Computed values

Ag2 Ca1 Ge1 S4 (Pmn2$_1$) by r2SCAN → net magnetization 0.00 μB/atom
Ca1 Rh2 Ru1 Si2 (Imma) by r2SCAN → net magnetization 0.00 μB/atom
Cs3MnO4 (I-42m) by r2SCAN+U (remark: the magnetic order is undecided) → net magnetization 0.25 μB/atom
Al1 Ni1 Ta1 (Pnma) by r2SCAN → net magnetization 0.00 μB/atom